Calculated properties

diamond-cubic Ge; r2SCAN, harmonic; r2SCAN-calculated lowest optical vibrational frequency at Γ (minus sign for imaginary modes) 297 cm^-1; highest q = 0 phonon frequency from the analytic part of the r2SCAN dynamical matrix 297 cm^-1; r2SCAN minimum phonon frequency ω_min over cell-doubling modes (< 0 if imaginary) 64 cm^-1; frequency of the most unstable phonon mode from r2SCAN (negative, or 0 if all modes are stable) 0 cm^-1; r²SCAN maximum phonon frequency ω_max 297 cm^-1; avg. phonon freq. (DFT, r2SCAN) 191 cm^-1 [expt.: highest zone-centre phonon = 300.7 cm⁻¹ (diamond, single crystal, 298 K, Raman scattering)]